{"compound": "a free-standing (100) film of 2 cation layers cut from polar orthorhombic (Pca21) Hf0.5Zr0.5O2", "system": "polar axis c, Hf and Zr in alternate planes, with 2 H2O taken up on each face per 26 Å² cell", "method": "r²SCAN+rVV10", "remark": "not checked against measurements", "surface stress along the cell's 5.04 Å edge (positive if tensile) [N/m]": 0.74, "surface stress perpendicular to the cell's 5.04 Å edge (positive if tensile) [N/m]": -1.09, "magnitude of the shear surface stress along the cell's 5.04 Å edge [N/m]": 1.20}
{"compound": "hexagonal LaAuCd intermetallic", "space_group": "#189", "system": "r2SCAN lattice parameters and atomic positions", "method": "LAK", "ballistic conductance per area (across the (0001) plane) [×10¹⁵ S/m²]": 0.564, "ballistic conductance per area (across the (10-10) plane) [×10¹⁵ S/m²]": 0.407, "ballistic conductance per area (across the (11-20) plane) [×10¹⁵ S/m²]": 0.405, "ballistic conductance per area (across the (10-11) plane) [×10¹⁵ S/m²]": 0.546}